Crystal; Space group; System; Theory; Remark; Result
alpha-quartz silica; P3221; C_{Si}–H_{i} pair, spin state with total moment 0 μB for defect charge +1 and 1 μB for defect charge 0, metastable form of the defect at charge 0; DD-r2SCAN; one charge is never the lowest (negative U); "mass-weighted displacement ΔQ between charge states +1 and 0 3.11 amu^½ Å; peak atomic displacement for the +1/0 charge-state pair 0.68 Å"
silicon (Si); -; As_{Si}–As_{Si} pair, spin magnetic moments of 1 and 0 μB in charge states +1 and 0, respectively; hybrid DFT (HSE06); "it has rearranged away from the named sites; the pair isn't bound at some charges"; "mass-weighted displacement ΔQ between charge states +1 and 0 8.19 amu^½ Å; peak atomic displacement for the +1/0 charge-state pair 0.88 Å"
IGZO (InGaZnO4); P2/m; F_{O}–W_{In} pair, ordered cation arrangement, In site coordinated by 6 O (mean bond 2.19 Å), O site coordinated by 1 Ga + 3 In (mean bond 2.15 Å), magnetization 1 μB in the +3 charge state and 2 μB in the +2 charge state; HISS; the pair isn't bound at some charges; "mass-weighted displacement ΔQ between charge states +3 and +2 4.45 amu^½ Å; peak atomic displacement for the +3/+2 charge-state pair 0.42 Å"
monoclinic hafnium oxide; P21/c; W_{Hf}–V_{O} pair, 4-fold Hf-coordinated O site, mean distance 2.20 Å, total magnetic moment 2 μB for q = 0 and 3 μB for q = -1, metastable configuration for q = -1; HISS; -; "mass-weighted displacement ΔQ between charge states 0 and -1 2.67 amu^½ Å; peak atomic displacement for the 0/-1 charge-state pair 0.13 Å"
ordered Hf0.5Zr0.5O2; Pc; point defect Au_{Hf}, spin magnetic moments of 1 and 0 μB in charge states 0 and -1, respectively; hybrid DFT (HSE06); -; "mass-weighted displacement ΔQ between charge states 0 and -1 3.21 amu^½ Å; peak atomic displacement for the 0/-1 charge-state pair 0.41 Å"
zinc telluride (ZnTe); -; point defect Ge_{Zn}, spin magnetic moments of 0 and 1 μB in charge states +2 and +1, respectively; DFT (r2SCAN); -; "mass-weighted displacement ΔQ between charge states +2 and +1 3.12 amu^½ Å; peak atomic displacement for the +2/+1 charge-state pair 0.11 Å"
anatase (titanium dioxide); -; point defect V_{Ti}, spin magnetic moments of 1 and 0 μB in charge states -3 and -4, respectively; DFT (r2SCAN); one charge is never the lowest (negative U); "mass-weighted displacement ΔQ between charge states -3 and -4 2.02 amu^½ Å; peak atomic displacement for the -3/-4 charge-state pair 0.15 Å"
disilicon dinitride oxide (Si2N2O); Cmc21; point defect N_{O}, spin magnetic moments of 1 and 0 μB in charge states 0 and -1, respectively; DD-r2SCAN; -; "mass-weighted displacement ΔQ between charge states 0 and -1 1.46 amu^½ Å; peak atomic displacement for the 0/-1 charge-state pair 0.23 Å"
diamond (carbon); -; Mg_{C}–H_{i} pair, spin magnetic moments of 2 and 1 μB in charge states +1 and 0, respectively; hybrid DFT (HSE06); -; "mass-weighted displacement ΔQ between charge states +1 and 0 0.74 amu^½ Å; peak atomic displacement for the +1/0 charge-state pair 0.33 Å"
aluminum arsenide (AlAs); -; point defect Al_{As}, spin magnetic moments of 3 and 2 μB in charge states +1 and 0, respectively; HISS; -; "mass-weighted displacement ΔQ between charge states +1 and 0 2.07 amu^½ Å; peak atomic displacement for the +1/0 charge-state pair 0.16 Å"
an In vacancy near the interface of HfO2 on In-terminated InAs(001); -; 3.5 Å into the InAs from interface 2, the lower cation-terminated (001) face of InAs against HfO2, at a site bonded to 4 As; hybrid DFT (HSE06); "one site in one model; one charge is only metastable; not converged with the cell's size; this method missed its lab check; includes rebonding"; mass-weighted displacement ΔQ between charge states -1 and -2 23.7 amu^½ Å
BN; F-43m; interstitial N, net spin 2 μB at charge +1 and 1 μB at charge 0; HISS; -; "mass-weighted displacement ΔQ between charge states +1 and 0 0.67 amu^½ Å; peak atomic displacement for the +1/0 charge-state pair 0.07 Å"
bixbyite In2O3; Ia-3; Os on In's site, on the In site with 6 O neighbours at a mean 2.18 Å, net spin 3 μB at charge +2 and 2 μB at charge +1; hybrid DFT (HSE06); -; "mass-weighted displacement ΔQ between charge states +2 and +1 1.55 amu^½ Å; peak atomic displacement for the +2/+1 charge-state pair 0.10 Å"
zircon-type hafnium silicate; -; point defect Ni_{Hf}, spin magnetic moments of 2 and 1 μB in charge states -2 and -3, respectively; HISS; -; "mass-weighted displacement ΔQ between charge states -2 and -3 2.95 amu^½ Å; peak atomic displacement for the -2/-3 charge-state pair 0.32 Å"
tetragonal strontium titanate; -; point defect Pt_{Ti}, spin magnetic moments of 1 and 0 μB in charge states +1 and 0, respectively; DFT (r2SCAN); "depends on the cell's size; may include a distortion of the host itself"; "mass-weighted displacement ΔQ between charge states +1 and 0 1.43 amu^½ Å; peak atomic displacement for the +1/0 charge-state pair 0.06 Å"
hexagonal lanthanum oxide; -; point defect C_{La}, spin magnetic moments of 2 and 1 μB in charge states +3 and +2, respectively; hybrid DFT (HSE06); the same atoms are lower as another defect; "mass-weighted displacement ΔQ between charge states +3 and +2 3.65 amu^½ Å; peak atomic displacement for the +3/+2 charge-state pair 0.27 Å"
interstitial H near the interface of amorphous HfO2 on monolayer WS2; -; 5.6 Å into the amorphous HfO2 from interface 2, bonded to 1 O at charge +1, bonded to 3 Hf at charge -1; HSE06+D3(BJ); "one site in one model; one charge is only metastable; its depth differs with its charge; this method missed its lab check; includes rebonding"; mass-weighted displacement ΔQ between charge states +1 and -1 10.2 amu^½ Å
O interstitial at the SiO2/Si0.75Ge0.25(001) interface (Si0.75Ge0.25 strained to Si); -; 1.8 Å into Si0.75Ge0.25 from interface 1, Si coordination 2 (charge 0) and 2 (charge -2); hybrid DFT (HSE06); "one site in one model; one charge is only metastable; the defect moves or rebonds away from this site; its depth differs with its charge; this method missed its lab check; includes rebonding"; mass-weighted displacement ΔQ between charge states 0 and -2 10.7 amu^½ Å
gallium nitride (GaN); -; As_{N}–N_{i} pair, spin state with total moment 0 μB for defect charge +1 and 1 μB for defect charge 0, metastable form of the defect at charge +1; HISS; the pair isn't bound at some charges; "mass-weighted displacement ΔQ between charge states +1 and 0 1.21 amu^½ Å; peak atomic displacement for the +1/0 charge-state pair 0.06 Å"
3C-silicon carbide; -; point defect F_{C}, spin magnetic moments of 0 and 1 μB in charge states +3 and +2, respectively; DD-r2SCAN; -; "mass-weighted displacement ΔQ between charge states +3 and +2 0.59 amu^½ Å; peak atomic displacement for the +3/+2 charge-state pair 0.10 Å"
gallium arsenide (GaAs); -; point defect N_{i}, spin magnetic moments of 1 and 0 μB in charge states 0 and -1, respectively; HISS; -; "mass-weighted displacement ΔQ between charge states 0 and -1 5.27 amu^½ Å; peak atomic displacement for the 0/-1 charge-state pair 0.53 Å"
β-Si3N4; P63/m; O on N's site next to a vacancy of N, on the N site with 3 Si neighbours at a mean 1.73 Å and the N site with 3 Si neighbours at a mean 1.74 Å, net spin 0 μB at charge 0 and 1 μB at charge -1, in a metastable form at charge 0; hybrid DFT (HSE06); -; "mass-weighted displacement ΔQ between charge states 0 and -1 2.98 amu^½ Å; peak atomic displacement for the 0/-1 charge-state pair 0.47 Å"
interstitial O near the interface of amorphous Al2O3 on amorphous InGaZn4O7; -; 0.1 Å into the amorphous Al2O3 from interface 1, bonded to 2 O at charge +2, bonded to 2 Al + 3 Zn at charge -2; hybrid DFT (HSE06); "one site in one model; includes a wider rearrangement of the stack; the defect moves or rebonds away from this site; not converged with the cell's size; this method missed its lab check; includes rebonding"; mass-weighted displacement ΔQ between charge states 0 and -2 12.7 amu^½ Å
MgO; Fm-3m; C on O's site, net spin 0 μB at charge +6 and 1 μB at charge +5; DD-r2SCAN; "it has rearranged away from the named sites; one charge is never the lowest (negative U); an unsure charge correction"; "mass-weighted displacement ΔQ between charge states +6 and +5 1.96 amu^½ Å; peak atomic displacement for the +6/+5 charge-state pair 0.22 Å"